## MoS2, 2D slab, 180°-twisted bilayer, S-on-Mo stacking
PBE+D3(BJ) results
valence band maximum below the vacuum level: 5.4 eV

## PtPdGeSi in Pm
MACE-MPA-0 (machine-learned potential) results
G_VRH: 53.37 GPa
aggregate Young's modulus Y (VRH): 143.0 GPa
maximum zone-centre phonon frequency ω_max of the modelled cell: 332.9 cm-1

## trigonal MoS3SeW in P3m1, 2:2 superlattice
PBE+D3(BJ) results
atomic volume: 18 Å³ per atom

## ZrSnSe2S2 in Cm, 1 + 1 superlattice
r2SCAN+D3(BJ) results
atomic volume: 25 Å³ per atom

## rhombohedral CoCrNiSb2Ti in R3m, 1:1 superlattice
PBEsol results
E_form: -0.3 eV per atom

## LaGe2 in P6/mmm
r2SCAN results
atomic volume: 24 Å³ per atom

## WS2, sheet, two layers, turned 180°, S over S
SCAN results
valence band maximum below the vacuum level: 5.7 eV

## hexagonal Fe3Mn3Sn2 in P-6m2
PBEsol results
E_form: 0.1 eV per atom

## S2SiTa2, 2D slab, parallel bilayer, S-on-S stacking
LDA results
electron work function: 5.4 eV

## trigonal BaBi4Mg4Sr in P-3m1, 1:1 superlattice
PBEsol results
remark: doubtful: it includes the strain energy of another functional's geometry
E_form: -0.6 eV per atom

## tetragonal ordered AlAs0.5P0.5 in P-4m2, 4:4 superlattice
GFN1-xTB (tight binding) results
atomic volume: 21 Å³ per atom

## orthorhombic AsBrCaMg in Pmm2
PBEsol results
atomic volume: 32 Å³ per atom

## orthorhombic NbPdSi3Ti2V in Pmmm, 2:2 superlattice
optB86b-vdW results
N(E) within ~0.4 eV of E_F: 0.685 states/eV per atom

## orthorhombic Co3Ni in Imm2
r2SCAN+rVV10 results
N(E) within ~0.4 eV of E_F: 0.811 states/eV per atom
electron spin polarization in an energy window around E_F: -67.64 %
largest atomic spin magnetic moment: 1.843 μ_B

## Fe2Rh2N in P4/mmm
PBE results
ρ_calc: 9.183 g/cm³
avg. NN distance r_NN: 2.112 Å
lattice parameter a: 3.883 Å
unit cell dimension c: 3.975 Å
mean interatomic distance between rhodium and its 2 nearest neighbouring atoms: 2.367 Å

## hexagonal MoN2Zr in P-6m2
r2SCAN results
N(E) within ~0.4 eV of E_F: 0.456 states/eV per atom

## tetragonal Al4CoCu2Ni in P4/mmm, 1:1 superlattice
PBEsol results
magnetic moment: 0.1 μ_B/atom

## SnSi2GeO8 in P-4m2, 1 + 1 superlattice
SevenNet-l3i5 (machine-learned potential) results
atomic volume: 21 Å³ per atom

## Bi2Se2Te, 2D slab, 180°-twisted bilayer, Se-on-Te stacking
LAK results
CBM depth below vacuum: 4.4 eV

## tetragonal GeMoSi in I4mm
LDA results
E_form: -0.4 eV per atom

## NbSbTe8 in P422, 1 + 1 superlattice
PET-OMat-S (machine-learned potential) results
E_form: -0.1 eV per atom

## Se2Sn, 2D slab, bilayer, 0° twist, Se atop Sn
rev-vdW-DF2 results
valence band maximum below the vacuum level: 6.1 eV

## hexagonal CeCu2LaSn2 in P-6m2, 2:2 superlattice
PBEsol results
atomic volume: 23 Å³ per atom

## monoclinic O8TiV2W in P2, 1:1 superlattice
HSEsol results
theoretical energy gap: 1.7 eV